First-principles data

## α-NbPd3, +3% isotropic strain within the (110) plane
DFT (r2SCAN) results
electronic DOS in a window of about ±0.2 eV centered on the Fermi energy: 0.471 states/eV per atom
average vF: 4.638 10⁵ m/s
elastic strain energy: 31.23 meV atom⁻¹
average in-plane stress (tensile positive): 10.61 GPa

## SnO2 [Fd-3m], [110]–[001] shear strain: +3%
DFT (r2SCAN) results
electron effective mass: 0.34 m0
measured: unstrained SnO2 (P42/mnm): electron mass 0.3 m_e (density-of-states)

## Hf2ZrSnS8 [P2/m]
evGW0@r2SCAN results
computed min. direct gap: 1.779 eV

## HfMgTi2P2 [I4mm]
DFT-PBEsol results
elastic modulus C44: 71.69 GPa
Voigt-Reuss-Hill Poisson ratio ν_VRH: 0.304
polycrystalline longitudinal elastic wave velocity vl: 5.792 km s⁻¹
shear sound speed (polycrystalline): 3.075 km s⁻¹
θD from the mean sound velocity: 406.9 K

## TiZrBi [P4/nmm], on the lattice of ScZrBi
LDA (VWN) results
computed E_gap: 0.00 eV

## Mo2IrO6 [P-3m1]
DFT-PBEsol results
remark: not the ground state
cell volume per atom: 9.8 Å³ per atom

## SbPbF7 [P-1], at 2 GPa
rVV10 results
electron effective mass: 1.22 m0

## C4H12Br6O4Ta2 [P-1], -4.5% isotropic strain within the (001) plane
DD-RSH-CAM results
computed E_gap: 4.92 eV

## Pb3MoO6 [C2/m], -3% isotropic strain within the (001) plane
HSE12s results
computed min. direct gap: 2.155 eV
median energy of optical excitations: 5.872 eV

## HfSnS2Se2 [Cm]
r2SCAN+D3(BJ) results
D_calc: 5.851 g/cc
mean nearest-neighbour (NN) spacing: 2.578 Å
a-axis lattice constant: 13.73 Å
lattice constant b: 3.707 Å
cell parameter along the c axis: 6.516 Å
angle between the a and c axes of the conventional cell: 117.3 degrees

## V5MnFe4 [P4/mmm], -1.5% isotropic strain within the (001) plane
MGGAC results
remark: doubtful
electronic DOS in a window of about ±0.2 eV centered on the Fermi energy: 0.761 states/eV per atom
spin polarization near EF: 44.63 %
largest on-site spin moment: 1.935 Bohr magnetons

## ordered Hf2Te0.5S0.5 [P-6m2], P-6m2 site ordering, fraction of unlike pairs = 50%
r2SCAN-L results
remark: doubtful: it includes the strain energy of another functional's geometry
E_form: -0.72 eV/atom

## Xe [P6_3/mmc]
PBEsol+D3 results
total energy with respect to the face-centered cubic phase: -0.03 meV atom⁻¹

## PbMgZnSe3 [P3m1]
hybrid DFT (HSE06) results
cell volume per atom: 28.9 Å³ per atom

## Zn3MgO [Pm-3m]
MACE-MPA-0 (machine-learned potential) results
cell volume per atom: 12.3 Å³ per atom

## In6WO12 [R-3], +1.5% isotropic strain within the (11-20) plane
mTASK results
computed min. direct gap: 3.678 eV

## Cd3MgS3Se [P4/mmm]
SOGGA results
remark: doubtful: it includes the strain energy of another functional's geometry
E_form: -0.69 eV/atom

## Au4Ga4TeSe7 [Pm]
DFT-PBEsol results
average Ga-site bond length (4 nearest neighbors): 2.520 Å

## HfTa2Fe3 [P4/mmm]
DFT (r2SCAN) results
compression modulus: 186 GPa

## AgAlSiTe4 [I-4], +0.8% uniaxial strain parallel to [001]
WC results
computed min. direct gap: 1.552 eV

## Pt3S4 [R-3m], at 1 GPa
MGGAC results
electronic DOS in a window of about ±0.2 eV centered on the Fermi energy: 0.278 states/eV per atom

## Ti3Ru4Ir2Al3 [P-3m1]
DFT-PBEsol results
remark: doubtful: the average over energy may be far from the value at the Fermi level itself, and can even change the other way
electronic DOS in a window of about ±0.4 eV centered on the Fermi energy: 0.500 states/eV per atom

## NbWCN [Pm], -1% isotropic strain within the (001) plane
DFT (r2SCAN) results
electronic DOS in a window of about ±0.2 eV centered on the Fermi energy: 0.279 states/eV per atom
elastic strain energy: 2.806 meV atom⁻¹
average in-plane stress (tensile positive): -3.427 GPa

## C7H8O2Te [P-1]
MACE-MPA-0+D3(BJ) (machine-learned potential) results
remark: doubtful: it relaxed to a cell whose proportions differ from the given one's by over 8%
cell volume per atom: 12.0 Å³ per atom